optB88-vdW//rev-vdW-DF2 run on atomic H adsorbed on Ru(0001) precovered with 13.8 CH per nm², 1.02 nm² cell (remark: the same calculation in rev-vdW-DF2 missed its lab check on clean surfaces) finished: E_f [reference species: H2(g)] = -0.02 eV, change in adsorption energy relative to the clean surface (positive = weaker binding) = 0.53 eV
RPBE//rev-vdW-DF2 run on cyclo[CH(Si)CHCHCHCH] adsorbed on Ni/Si-terminated NiSi(010) (axes b < a < c) (remark: the same calculation in rev-vdW-DF2 missed its lab check) finished: formation energy referenced to gas-phase SiH4, CH4 and H2 = 6.29 eV
rev-vdW-DF2 run on Ti(NH2)Br4 adsorbate on the N/Ti-terminated TiN(100) facet (remark: this method missed its lab check) finished: ΔE_form (ref. Ti(s), HBr(g), NH3(g), H2(g)) = -8.96 eV
DD-PBE0 run on oxygen interstitial in low-density a-InGaZnO4 with a density of 5.24 g cm⁻³, site forming a peroxide in charge state 0, one O bonded to Ga (1.89 Å) and Zn (2.11 Å), the other to Ga (1.93 Å) and Zn (2.18 Å), Fermi level at the CBM, relative to ½O2 (remark: a learned potential made the glass; not checked against measurements, and a related check on crystals missed; a single hole may be bound too weakly; one site in one model; a lower form of another sort isn't counted) finished: E_f (q = -1) = -0.04 eV
r2SCAN+rVV10//rev-vdW-DF2 run on AlHI on Mo(110) (remark: the same calculation in rev-vdW-DF2 missed its lab check; an adsorbate has partly split; some starts fell apart, so it may be short-lived) finished: ΔEf vs. Al(s) and HI(g) = -3.33 eV
rev-vdW-DF2 run on AlCl2 on Rh(211) (remark: this method missed its lab check; some starts fell apart, so it may be short-lived) finished: E_f [reference phases: Al(s), HCl(g), H2(g)] = -4.87 eV
RPBE//rev-vdW-DF2 run on SiBr2N(CH3)2 adsorbed on the Si-terminated (10-11) surface of hexagonal MoSi2 (remark: the same calculation in rev-vdW-DF2 missed its lab check) finished: ΔEf (references: CH4(g), NH3(g), SiH4(g), HBr(g), H2(g)) = 0.61 eV
r2SCAN+rVV10//rev-vdW-DF2 run on Al/Co-terminated CoAl(110) with adsorbed cyclo-C(CCH)CHCHCHCH (remark: the same calculation in rev-vdW-DF2 missed its lab check; the slab's lower magnetic state isn't used) finished: formation energy referenced to gas-phase CH4 and H2 = 7.61 eV
optB88-vdW//rev-vdW-DF2 run on cyclo[CH2CH2CHCHCH]* on Al-terminated θ-CuAl2(001) (remark: the same calculation in rev-vdW-DF2 missed its lab check) finished: formation energy referenced to gas-phase CH4 and H2 = 3.92 eV
HISS run on substitutional F at the O site in a-InGaZnO with In:Ga:Zn = 1:2:1, O position, pre-defect bond distances (Å): 1.99 (Zn), 2.16 (In), 2.18 (Ga), 2.23 (In), EC − EF = 0, ref. ½F2 and ½O2 (remark: a learned potential made the glass; not checked against measurements; one site in one model) finished: E_f (q = +1) = -0.85 eV
rev-vdW-DF2 run on Hf(NH2)Cl adsorbate on the Hf/N-terminated HfN(100) facet (remark: this method missed its lab check; the program warned about an electronic state) finished: ΔE_form (ref. Hf(s), HCl(g), NH3(g), H2(g)) = -3.39 eV
rev-vdW-DF2 run on Si-terminated IrSi(011) slab (axes b < a < c) carrying adsorbed CHCHCCCH (remark: this method missed its lab check) finished: formation energy referenced to gas-phase CH4 and H2 = 6.21 eV
r2SCAN+rVV10//rev-vdW-DF2 run on CH3CH2CH2 adsorbate on the Al/Sc-terminated Al3Sc(111) facet (remark: the same calculation in rev-vdW-DF2 missed its lab check) finished: formation energy referenced to gas-phase CH4 and H2 = 1.63 eV
DFT-HSE06 run on O vacancy in the interfacial region of orthorhombic Hf0.5Zr0.5O2(100) on amorphous SiO2, 0.3 Å into the orthorhombic Hf0.5Zr0.5O2 from interface 2, at a site bonded to 1 Hf + 1 Si + 1 Zr, Fermi level at the VBM of orthorhombic Hf0.5Zr0.5O2, against O2 molecules (remark: one site in one model; the defect moves or rebonds away from this site; not checked against measurements) finished: E_f (q = +2) = -2.08 eV, E_f (q = +1) = 2.36 eV
rev-vdW-DF2 run on MoO2(HBr)NBr adsorbed on Mo/N-terminated β-Mo2N(001) (remark: this method missed its lab check) finished: formation energy (reference states: Mo(s), HBr(g), NH3(g), H2O(g), H2(g)) = -4.19 eV
r2SCAN+rVV10//rev-vdW-DF2 run on Mo(N(CH3)2)2 adsorbed on the Si-terminated Mo5Si3(110) surface (remark: the same calculation in rev-vdW-DF2 missed its lab check) finished: ΔE_form (ref. Mo(s), CH4(g), NH3(g), H2(g)) = 3.17 eV
optB88-vdW//rev-vdW-DF2 run on TiCl2 adsorbed on silicon-terminated C54-TiSi2(111) after deposition of 13.2 at./nm² of silicon, surface cell area 1.36 nm² (remark: the same calculation in rev-vdW-DF2 missed its lab check on clean surfaces; the search may have missed a lower arrangement of the layer) finished: E_f [reference phases: Ti(s), HCl(g), H2(g)] = -3.98 eV
DFT-r2SCAN run on self-trapped holes (a peroxide at charge +2) in amorphous In-Ga oxide (In:Ga = 2:1), on atoms within a few Å of an O site at the top of the valence band, originally bonded to Ga at 1.94 Å, In at 2.14 Å, In at 2.14 Å, Fermi level at the conduction band minimum, against the perfect film (remark: a learned potential made the glass; not checked against measurements, and a related check on crystals missed; a single hole may be bound too weakly; one site in one model) finished: E_f (q = +1) = 1.30 eV
optB88-vdW//rev-vdW-DF2 run on CH2CC on Ir(211) (remark: the same calculation in rev-vdW-DF2 missed its lab check) finished: formation energy referenced to gas-phase CH4 and H2 = 2.50 eV
HSE06 (relaxed in HSE06) run on N_O in amorphous In-Ga oxide (In:Ga = 3:1), O site originally coordinated by Ga (1.85 Å) and three In (2.17, 2.31, 2.32 Å), EF at the CBM, referenced to ½N2 and ½O2 (remark: a learned potential made the glass; not checked against measurements, and a related check on crystals missed; one site in one model; includes a lasting rearrangement of the glass) finished: E_f (q = +1) = 5.13 eV
DD-PBE0 run on substitutional N at the O site in a-InGaZnO with In:Ga:Zn = 1:4:1, for EF at the conduction band minimum and ½N2 and ½O2 reservoirs, at the oxygen site formerly bound to gallium at 1.80, 1.81 and 2.03 Å (remark: a learned potential made the glass; not checked against measurements, and a related check on crystals missed; one site in one model) finished: E_f (q = -1) = 3.69 eV
rev-vdW-DF2 run on AlH3Cl adsorbate on the Al/Ni-terminated NiAl(110) facet (remark: this method missed its lab check) finished: E_f [reference phases: Al(s), HCl(g), H2(g)] = -2.35 eV
DFT-PBEsol run on single Cu adatom on the fcc Cu (110) surface, larger periodic cell containing 160 sites, ideal bulk-truncated surface (remark: not checked against measurements) finished: formation energy, with the bulk as the reference state = 0.31 eV
optB88-vdW//rev-vdW-DF2 run on Ir(C2H4)(CO)3 adsorbed on Al/Ir-terminated IrAl(110) (remark: the same calculation in rev-vdW-DF2 missed its lab check) finished: ΔE_form (ref. Ir(s), CH4(g), H2O(g), H2(g)) = 4.91 eV